Simulation summary

With r²SCANh, we obtain for Cu₂MoTe₄ in P4̄2m a calculated energy band gap of 0.77 eV. With r²SCAN+D3(BJ), we obtain for Nb(Ta) in Ta₂WVS₈ in P6̄m2 (site fraction 1/6) an a-axis lattice constant of 3.251 Å, a c-axis lattice parameter of 24.45 Å, an average bond length at the dopant site (6 nearest neighbors) of 2.461 Å and a relative change in volume per atom of 0.032 %. Calculations on geikielite (MgTiO₃) in R3̄ with PBEsol yield a calculated widest band gap in the vicinity of the Fermi level of 3.639 eV and a calculated energy separation between the highest filled and lowest empty states of 3.639 eV. In the lab, MgTiO3 (R-3) shows a band gap of 3.7 eV (geikielite). Calculations on V(N)× (site 4 of 4) in Sn₃Ge₂SiN₈ in R3m (cell size N_atoms = 56) with r²SCAN yield a greatest distance moved by any host atom of 0.056 Å.